Simulation summary

formula	case	functional	remark	bond length F-Ta [Å]	bond length F-Ni (to the surface) [Å]	height above the adsorbate-free surface's top heavy atom [Å]
clean NiSi(010) slab (Miller indices referred to the Pnma cell with b shortest)	F atom (bonded to Ta, and to Ni of the surface) of intact adsorbed TaF5, θ = 0.89 nm⁻²	r2SCAN+rVV10	the thin slab distorts; the surface is metastable, as it has a lower form; partly dissociated, with a bond stretched by over 18%; at best metastable, as a reacted form is lower	1.93	2.21	2.5